Calculated properties

orthorhombic PdSi in Pnma, no. 62 by PBEsol + defect scattering theory (remark: not checked against measurements; this defect holds the excess only above a site fraction of about 6e-03 at 400 °C) => residual resistivity per at.% excess Pd in the dilute limit, with Pd_Si antisite defects 14.4 uOhm cm, residual resistivity per at.% excess Si in the dilute limit, with Si_Pd antisite defects 32.4 uOhm cm